| compound | system | theory | remark | interlayer C-mode frequency (rigid-layer approximation) [cm-1] | LB mode frequency (rigid-layer approximation) [cm-1] |
|---|---|---|---|---|---|
| 2L CaI2 with parallel AbC BcA stacking | site order: bottom to top, uppercase = anion | rev-vdW-DF2 | not checked against measurements | 11.7 | 24.3 |